First-principles data

Formula, Case, Method, Remark, Result
isolated system of one neutral hydrogen atom and one neutral barium atom, "collision treated classically, repulsive wall only, lowest state found, as a function of relative translational energy", scalar-relativistic PBE0, not checked against measurements, elastic momentum-transfer cross section Qm at 100 eV 1.41 Å²; elastic momentum-transfer cross section Qm at 300 eV 0.629 Å²; elastic momentum-transfer cross section Qm at 1000 eV 0.224 Å²; elastic momentum-transfer cross section Qm at 3000 eV 0.0729 Å²
an isolated pair of neutral Sr and La atoms, "lowest electronic state found, classical scattering by the repulsive part of the potential, by centre-of-mass energy", scalar-relativistic ωB97M-V, not checked against measurements, elastic momentum-transfer cross section Qm at 100 eV 5.88 Å²; elastic momentum-transfer cross section Qm at 300 eV 3.58 Å²; elastic momentum-transfer cross section Qm at 1000 eV 1.90 Å²; elastic momentum-transfer cross section Qm at 3000 eV 1.01 Å²
free pair of neutral lanthanum atoms, "collision treated classically, repulsive wall only, lowest state found, as a function of relative translational energy", scalar-relativistic Hartree-Fock, not checked against measurements, elastic momentum-transfer cross section Qm at 100 eV 6.78 Å²; elastic momentum-transfer cross section Qm at 300 eV 4.17 Å²; elastic momentum-transfer cross section Qm at 1000 eV 2.19 Å²; elastic momentum-transfer cross section Qm at 3000 eV 1.16 Å²
isolated system of one neutral carbon atom and one neutral platinum atom, "collision treated classically, repulsive wall only, lowest state found, as a function of relative translational energy", scalar-relativistic r2SCAN, not checked against measurements, elastic momentum-transfer cross section Qm at 100 eV 2.57 Å²; elastic momentum-transfer cross section Qm at 300 eV 1.62 Å²; elastic momentum-transfer cross section Qm at 1000 eV 0.825 Å²; elastic momentum-transfer cross section Qm at 3000 eV 0.386 Å²
an isolated pair of neutral C and Nb atoms, "lowest electronic state found, classical scattering by the repulsive part of the potential, by centre-of-mass energy", scalar-relativistic r2SCAN, not checked against measurements, elastic momentum-transfer cross section Qm at 100 eV 2.42 Å²; elastic momentum-transfer cross section Qm at 300 eV 1.44 Å²; elastic momentum-transfer cross section Qm at 1000 eV 0.673 Å²; elastic momentum-transfer cross section Qm at 3000 eV 0.293 Å²
isolated system of one neutral scandium atom and one neutral lead atom, "collision treated classically, repulsive wall only, lowest state found, as a function of relative translational energy", scalar-relativistic r2SCAN, not checked against measurements, elastic momentum-transfer cross section Qm at 100 eV 5.00 Å²; elastic momentum-transfer cross section Qm at 300 eV 3.03 Å²; elastic momentum-transfer cross section Qm at 1000 eV 1.63 Å²; elastic momentum-transfer cross section Qm at 3000 eV 0.855 Å²
an isolated pair of neutral H and Cr atoms, "lowest electronic state found, classical scattering by the repulsive part of the potential, by centre-of-mass energy", scalar-relativistic PBE0, not checked against measurements, elastic momentum-transfer cross section Qm at 100 eV 0.780 Å²; elastic momentum-transfer cross section Qm at 300 eV 0.355 Å²; elastic momentum-transfer cross section Qm at 1000 eV 0.117 Å²; elastic momentum-transfer cross section Qm at 3000 eV 0.0322 Å²
an isolated pair of neutral P and Co atoms, "lowest electronic state found, classical scattering by the repulsive part of the potential, by centre-of-mass energy", scalar-relativistic CCSD(T), "not checked against measurements; less sure, as one determinant describes the pair poorly", elastic momentum-transfer cross section Qm at 100 eV 2.84 Å²; elastic momentum-transfer cross section Qm at 300 eV 1.75 Å²; elastic momentum-transfer cross section Qm at 1000 eV 0.883 Å²; elastic momentum-transfer cross section Qm at 3000 eV 0.410 Å²
free pair of neutral tellurium atoms, "collision treated classically, repulsive wall only, lowest state found, as a function of relative translational energy", scalar-relativistic LDA, not checked against measurements, elastic momentum-transfer cross section Qm at 100 eV 5.86 Å²; elastic momentum-transfer cross section Qm at 300 eV 3.76 Å²; elastic momentum-transfer cross section Qm at 1000 eV 2.13 Å²; elastic momentum-transfer cross section Qm at 3000 eV 1.13 Å²
an isolated pair of neutral Cu and Pd atoms, "lowest electronic state found, classical scattering by the repulsive part of the potential, by centre-of-mass energy", scalar-relativistic MP2, "not checked against measurements; less sure, as one determinant describes the pair poorly", elastic momentum-transfer cross section Qm at 100 eV 4.09 Å²
isolated system of one neutral silicon atom and one neutral vanadium atom, "collision treated classically, repulsive wall only, lowest state found, as a function of relative translational energy", scalar-relativistic ωB97M-V, not checked against measurements, elastic momentum-transfer cross section Qm at 100 eV 3.08 Å²; elastic momentum-transfer cross section Qm at 300 eV 1.82 Å²; elastic momentum-transfer cross section Qm at 1000 eV 0.817 Å²; elastic momentum-transfer cross section Qm at 3000 eV 0.365 Å²
isolated system of one neutral carbon atom and one neutral cobalt atom, "collision treated classically, repulsive wall only, lowest state found, as a function of relative translational energy", scalar-relativistic r2SCAN, not checked against measurements, elastic momentum-transfer cross section Qm at 100 eV 1.74 Å²; elastic momentum-transfer cross section Qm at 300 eV 1.05 Å²; elastic momentum-transfer cross section Qm at 1000 eV 0.497 Å²; elastic momentum-transfer cross section Qm at 3000 eV 0.204 Å²
an isolated pair of neutral Sr and Bi atoms, "lowest electronic state found, classical scattering by the repulsive part of the potential, by centre-of-mass energy", scalar-relativistic r2SCAN, not checked against measurements, elastic momentum-transfer cross section Qm at 100 eV 5.98 Å²; elastic momentum-transfer cross section Qm at 300 eV 3.71 Å²; elastic momentum-transfer cross section Qm at 1000 eV 2.07 Å²; elastic momentum-transfer cross section Qm at 3000 eV 1.13 Å²
isolated system of one neutral silicon atom and one neutral rubidium atom, "collision treated classically, repulsive wall only, lowest state found, as a function of relative translational energy", scalar-relativistic CCSD(T), not checked against measurements, elastic momentum-transfer cross section Qm at 100 eV 4.01 Å²; elastic momentum-transfer cross section Qm at 300 eV 2.22 Å²; elastic momentum-transfer cross section Qm at 1000 eV 1.06 Å²; elastic momentum-transfer cross section Qm at 3000 eV 0.490 Å²
free pair of neutral phosphorus atoms, "collision treated classically, repulsive wall only, lowest state found, as a function of relative translational energy", scalar-relativistic PBE0, not checked against measurements, elastic momentum-transfer cross section Qm at 100 eV 3.01 Å²; elastic momentum-transfer cross section Qm at 300 eV 1.60 Å²; elastic momentum-transfer cross section Qm at 1000 eV 0.727 Å²; elastic momentum-transfer cross section Qm at 3000 eV 0.298 Å²
an isolated pair of neutral Xe and Ta atoms, "lowest electronic state found, classical scattering by the repulsive part of the potential, by centre-of-mass energy", scalar-relativistic Hartree-Fock, not checked against measurements, elastic momentum-transfer cross section Qm at 100 eV 6.16 Å²; elastic momentum-transfer cross section Qm at 300 eV 3.86 Å²; elastic momentum-transfer cross section Qm at 1000 eV 2.15 Å²; elastic momentum-transfer cross section Qm at 3000 eV 1.20 Å²